La₂MnPt₃As₄ (space group P-4m2), neutral La vacancy defect (v(La)), 30-atom supercell
functional: GGA-PBEsol
remark: not the ground state
avg. 1NN radial relaxation around the defect (+ outward, − inward): -0.010 angstrom
greatest distance moved by any host atom: 0.087 angstrom

Zr4RhGa (space group I422), (100) surface, 13.3 Å film
functional: LDA
remark: doubtful: it includes the strain energy of another functional's geometry
γ_surf: 2.2 J/m2

Co₄Cu (10-11) (space group R-3m), 4.2 Å thin film
functional: PBEsol+DMFT
largest lasting magnetic moment of any d shell in the paramagnetic regime: 1.366 Bohr magnetons
maximum instantaneous local moment of a d shell: 1.772 Bohr magnetons
m*/m_band: 3.358

BaMnRhP₂ (space group I-4m2)
functional: HSE
DOS within ~0.4 eV of EF: 0.370 states/eV per atom

Cu₂Al₃ (space group P-3m1), Rh atom occupying a Cu lattice site (Rh(Cu)), 1/18 substitution
functional: M06-SX
DOS within ~0.4 eV of EF: 0.173 states/eV per atom

CuMoO₄ (space group Cmcm)
functional: GGA-PBEsol
largest local magnetic moment (spin contribution): 0.625 Bohr magnetons

Ag₂PdF₄, thin (010)-oriented layer, thickness t ≈ 9 Å (ordered-cell indices), Br substitution at the outermost F sites
functional: LDA
theoretical minimum vertical band gap: 1.058 eV

BaPd₈P₂ (0 0 1) (space group C2/m), 15.0 Å thin film
functional: GGA-PBEsol
γ_surf: 1.4 J/m2

CoPt₉Ni₂ (space group P4/mmm), neutral Pt vacancy defect (v(Pt)) (site 3 of 4), 48-atom supercell
functional: GGA-PBEsol
remark: doubtful
net magnetic moment of the simulation cell (spin only): 19.5 Bohr magnetons

RuPtNi₃Al₅ (space group P4mm)
functional: GGA-PBEsol
DOS within ~0.4 eV of EF: 0.418 states/eV per atom

MnFeCo₃Ni₂Pd (space group P-1)
functional: HSE
magnetic moment per atom: 1.9 μB per atom

RhNiSi₄ (space group C2/m)
functional: MACE-MPA-0 (machine-learned potential)
atomic volume: 14 Å^3/atom

RuRhAl₂ (space group Fm-3m)
functional: LDA
remark: doubtful
DOS within ~0.4 eV of EF: 0.415 states/eV per atom

Zr₂AuAg (space group I4/mmm), Pt atom occupying an Au lattice site (Pt(Au)), 1/8 substitution
functional: GGA-PBEsol
ΔE_sub: -0.7 eV

CaTa₂O₆ (0 1 0) (space group C2/m), 3.8 Å thin film
functional: GGA-PBEsol
ionization potential: 7.2 eV

IrGe4 (space group P3121), Sc substituting for Ir, 16.7% Sc
functional: HSE
DOS within ~0.4 eV of EF: 0.244 states/eV per atom

Bi₅SbS₂Te₇ (space group Cm), nanosheet, number of layers: 2
functional: rVV10
ionization potential: 5.4 eV

BeZnTeS (space group Cm)
functional: GGA-PBEsol
formation energy: -0.6 eV/atom

Pb₂Ti₄O₉Cl₂ (space group C2/m)
functional: GGA-PBEsol
remark: doubtful
hole effective mass (harmonic mean over directions): 2.056 m_e

LaCoAl (space group Pbcm), Ir substituting for Co, 1 in 8
functional: r²SCAN
unit-cell parameter a: 5.700 angstrom
lattice parameter b: 7.721 angstrom
c-axis length: 5.456 angstrom
⟨d⟩ from the doped site to its 11 NNs: 2.925 angstrom
volume change per atom: 1.192 %

BaAuAl₂Ge (space group I4mm)
functional: PET-MAD-S 1.6 (machine-learned potential)
lowest optical-branch frequency at the BZ center (negative for an imaginary mode): 87.69 cm-1

ordered Ge₂.₅Si₄.₅C (space group Pm), Al atom occupying a Si lattice site (Al(Si)) (site 4 of 9), 1/18 substitution
functional: r²SCAN
ΔE_sub: 0.8 eV

chalcopyrite ZnSnP2 (space group I-42d)
functional: HSE
theoretical largest Eg near the Fermi energy: 1.686 eV
theoretical E_gap (HOMO-LUMO): 1.686 eV
measured: band gap 1.45 eV (chalcopyrite, 300 K, direct, undoped)

TaMoSe₂Te₂ (space group P3m1), neutral Mo vacancy defect (v(Mo)) (next to 3 Se and 3 Te), 36-atom supercell
functional: GGA-PBEsol
remark: doubtful
net magnetic moment of the simulation cell (spin only): 0.000 Bohr magnetons
largest local magnetic moment (spin contribution): 0.000 Bohr magnetons